bilayer of GaSe-type In2SSe (S-In-In-Se from the bottom) on InSe in AbbA AccA stacking, atomic planes listed from the bottom, A/B/C for anions, layers strained to share one in-plane unit cell / optB86b-vdW (remark: not checked against measurements) / electrostatic potential of the top vacuum region relative to the bottom one 240.7 mV
bilayer of H-WSeTe (Se-W-Te from the bottom) in AbA AcA stacking, registry given bottom first, anions in caps / rev-vdW-DF2 (remark: not checked against measurements) / electrostatic potential of the top vacuum region relative to the bottom one 1281.3 mV
bilayer of α-In2Se3-type Al2Se3 (fourfold side down) in AbBcA CaAbC stacking, registry given bottom first, anions in caps / HSE06-D3(BJ) on r2SCAN+rVV10 geometries (remark: not checked against measurements) / electrostatic potential of the top vacuum region relative to the bottom one -3907.8 mV
bilayer of GaSe-type GaInSe2 (Se-In-Ga-Se from the bottom) on SnSe2 in AbC CbbC stacking, atomic planes listed from the bottom, A/B/C for anions, layers strained to share one in-plane unit cell / optB86b-vdW (remark: not checked against measurements) / electrostatic potential of the top vacuum region relative to the bottom one 254.9 mV
bilayer of α-In2Se3-type Al2Te3 (fourfold side down) in AbBcA AcCbA stacking, registry given bottom first, anions in caps / rev-vdW-DF2 (remark: not checked against measurements; rough, as the gap is nearly or fully closed) / electrostatic potential of the top vacuum region relative to the bottom one -2068.0 mV
a bilayer of PtSSe (Se-Pt-S from the bottom) on ZrS2 midway between AbC AcB and AbC BaC stacking, sites lettered from the bottom, anions in capitals, strained to a common lattice / HSE06-D3(BJ) on r2SCAN+rVV10 geometries (remark: not checked against measurements) / electrostatic potential of the top vacuum region relative to the bottom one -773.7 mV
a bilayer of HfSSe (Se-Hf-S from the bottom) on HfSe2 in AbC CbA stacking, sites lettered from the bottom, anions in capitals, strained to a common lattice / rev-vdW-DF2 (remark: not checked against measurements) / electrostatic potential of the top vacuum region relative to the bottom one 50.4 mV